According to r2SCAN ΔSCF on r2SCAN+rVV10 geometries, a C atom (in C4MoO4; bonded to O and Mo; one of 3 alike) of reacted Mo(CO)6 (split into C4MoO4 (on Ir) and 2 × CO (on Ir)) on bare Ir(111) (coverage 0.98 per nm²) (remark: not checked against measurements; other products may be lower) has a core-level C 1s binding-energy shift (relative to C bonded to O and Mo in gaseous hexacarbonylmolybdenum, after adding the adsorbate-free surface's work function) of -2.27 eV, an initial-state part of the C 1s shift (relative to C bonded to O and Mo in gaseous hexacarbonylmolybdenum, after adding the adsorbate-free surface's work function) of 0.19 eV and a final-state (screening) part of the C 1s shift (relative to C bonded to O and Mo in gaseous hexacarbonylmolybdenum, after adding the adsorbate-free surface's work function) of -2.46 eV. At the RPBE level, W adatom (single) on W(110), top layer W_3Bi in composition (remark: the same calculation in r2SCAN+rVV10 missed its lab check on metal adatoms; the adatom is metastable, as it's lower once it enters or rearranges the surface; the added element's arrangement is assumed) shows an adsorption energy from the free atom (negative if bound) of -5.253 eV. At the LAK on r2SCAN geometries level, an O atom (bonded to 2 In and 1 Zn; 3.91 Å from the defect) at an O vacancy (charge +2; the missing O was bonded to 2 In and 1 Ga; nearest metals In at 2.1 Å, In at 2.3 Å, Ga at 2.7 Å, Ga at 3.3 Å and Ga at 3.9 Å) in low-density non-crystalline InGaZnO₄ (mass density 4.75 g/cm³) (remark: such values missed their lab check; a learned potential made the glass) shows a quadrupole coupling C_Q of ¹⁷O of 3.85 MHz. According to HISS, an O vacancy decorated with 2 H near the interface of amorphous SiO₂ on amorphous InGaZnO₄ (model no. 2) (at a depth of 0.5 Å in amorphous SiO₂ from interface 2) (remark: one site in one model; the passivant doesn't stay bonded at the defect; includes a wider rearrangement of the stack; the same calculation in HSE06 missed its lab check) has a transition level above valence band of amorphous InGaZnO4 (+4/+2) of 2.14 eV. At the harmonic transition-state theory on rev-vdW-DF2 level, the fragmentation of adsorbed SiF₂CH₃ into CH₃ and SiF₂ adspecies on Si-terminated t-MoSi₂(112) (remark: this method missed its lab check on barriers; only an estimate, as no saddle converged) shows a log10 of the forward rate constant in s⁻¹ (200 °C) of 3.2, a log10 of the forward rate constant in s⁻¹ (300 °C) of 4.7, a log10 of the forward rate constant in s⁻¹ (400 °C) of 5.7 and a log10 of the backward rate constant in s⁻¹ (300 °C, per site at unit coverages) of 4.3. According to HSE06 on r2SCAN geometries, a Ga atom (bonded to 5 O; 3.87 Å from the defect) at an O vacancy (charge +2; the missing O was bonded to 1 In and 2 Ga; nearest metals In at 1.8 Å, Ga at 1.9 Å, Ga at 2.2 Å, Ga at 3.5 Å and Zn at 3.7 Å) in amorphous 1:2:1 indium-gallium-zinc oxide (remark: such values missed their lab check; a learned potential made the glass; includes a lasting rearrangement of the glass) has a quadrupole coupling C_Q of ⁷¹Ga of 19.2 MHz. At the CCSD(T)//ωB97X-D3(BJ) level, the gas-phase bond fission of ZnClBr yielding ZnCl + Br (remark: not checked against measurements) shows a bond dissociation energy at 0 K of 3.94 eV. At the HSE06-D3(BJ)//r2SCAN+rVV10 level, the reaction SiH2Cl2(g) + H* → SiH2Cl* + HCl(g) (exchange with a surface group; the two bonds swap partners) at a surface C atom on 4H-SiC(0001̄) surface covered with H atoms (cell area 0.98 nm²) (remark: not checked against measurements) shows an activation barrier (from the adsorbed state) of 2.42 eV, a transition-state energy (relative to the separated reactants) of 2.00 eV, a reverse barrier (from the adsorbed products) of 2.04 eV and an overall barrier (largest rise from any state to a later one, desorption included) of 2.42 eV. At the rev-vdW-DF2//r2SCAN+rVV10 level, the reaction Hf(CO)* + 4 F* → Hf vacancy + HfF4(CO)(g) at a top Hf atom (originally bonded to already come out onto the surface, 6.3 Å from its site, and has 6 F) on fluorinated (1̄11) surface of monoclinic HfO₂ with 18.3 F atoms per nm² (1.31 nm² supercell with the surface rebuilt) (remark: not checked against measurements; a state may be metastable; the surface has many rebuilt forms, and lower ones may exist; the surface is metastable, as it has a lower form) shows a desorption energy of the etch product of 1.98 eV. According to PBEsol, the band of the bend of OH bonded to two Al (the 2nd highest in wavenumber of 3 such; 2 modes per cell) at the reacting site before the step O-H* + SiCl4 → O-SiCl3* + HCl on hydroxylated α-Al2O3(0001), with 15.3 bridging OH per nm² (1.4 nm² cell) (remark: not checked against measurements; less sure, as it couples to atoms that were held; rough, from few k-points) has an infrared intensity (per cell, summed over both in-plane directions) of 320 km/mol. At the ωB97M-V//ωB97X-D3(BJ) level, gaseous BBr3(SMe2) (name: tribromo(dimethyl sulfide)boron) shows a S 3p share of the extra electron's orbital in the fragmented anion of 79 %, a Br 4p share of the extra electron's orbital in the fragmented anion of 14 %, a H 1s share of the extra electron's orbital in the fragmented anion of 4 % and a root-mean-square radius of the extra electron's orbital in the fragmented anion of 1.8 Å. According to r2SCAN+rVV10, polar orthorhombic (Pca21) HfO2 with In on 3.12% of the cation sites and Ta on 3.12% of the cation sites (stress-free, one quasi-random Hf30InTaO64 cell, single domain, axis 1 the long one and 3 along the polarization as counted from fluorite) has a clamped-ion piezoelectric constant e33 of 0.62 C/m², an internal-strain part of the piezoelectric constant e33 of -2.02 C/m² and a clamped-ion elastic constant C33 of 453 GPa. According to a mean-field microkinetic model on optB88-vdW//rev-vdW-DF2 (worse than guessing on published processes), thermal ALD of Rh on Rh(211) from Rh(acac)3, then NH3 (doses: 10 Pa for 2 s then 100 Pa for 10 s, with 5 s purges, acac: acetylacetonate) (remark: this model missed its lab check; every site acts as a step edge in the model; the model has no sink for the precursor's carbon, so any that stays limits growth; saturation is unsure, as dense layers rebuild the surface) has a lowest temperature of the ALD window (scanned from 50 to 400 °C) of 350 °C. According to r²SCAN, a Ga atom (bonded to 5 O; 2.59 Å from the defect) at an O vacancy holding two H (charge +2; as one H on metal and a hydroxyl; the missing O was bonded to 2 Ga and 2 Zn; nearest metals Ga at 1.8 Å, Zn at 2.2 Å, Ga at 2.3 Å, Zn at 2.5 Å and Ga at 3.2 Å) in gallium zinc oxide (amorphous, 5 Ga per 1 Zn) (remark: such values missed their lab check; a learned potential made the glass) has a quadrupole coupling C_Q of ⁷¹Ga of 8.4 MHz and a field-gradient asymmetry η of 0.25. According to transition-state theory on optB88-vdW//r2SCAN+rVV10, the reaction O-[C4H12NSi]* + Zr(NMe2)4 → O-Zr(NMe2)3* + [C4H12NSi]NMe2* (Zr(NMe2)4 = tetrakis(dimethylamido)zirconium) at a full inhibitor layer of bis(dimethylamino)dimethylsilane (bound by SiMe2(NMe2)2 + H* → SiC4H12N* + C2H7N; 2.3 per nm²) on hydroxylated monoclinic ZrO2(-111), with 4.5 bridging OH per nm² (1.33 nm² cell, gas at 10 Pa) (remark: not checked against measurements; from a constrained structure, not a true saddle; the final products' energy is unknown; the reference layer relaxed to a lower form; with estimated vibrations) has a log10 of the net rate per site in s⁻¹, ignoring competing reactions (150 °C) of -47.1, a log10 of the net rate per site in s⁻¹, ignoring competing reactions (250 °C) of -39.7 and a log10 of the net rate per site in s⁻¹, ignoring competing reactions (350 °C) of -34.6. According to CCSD(T)//PBE0-D3(BJ), the gas-phase reaction SiCl3(dmp) → SiCl3 + dmp (dmp: 3-dimethylaminopropyl) (remark: not checked against measurements) has a bond dissociation enthalpy at 298 K of 388.3 kJ/mol.